Calculated properties

Compound & Symmetry & Method & Average electron effective mass [m₀] \\
\hline
AgAuAs2O4 & Pm & DFT (LDA) & 0.50 \\
S6SeTeZn8 & Pm, no. 6 & hybrid DFT (HSE06) & 0.18 \\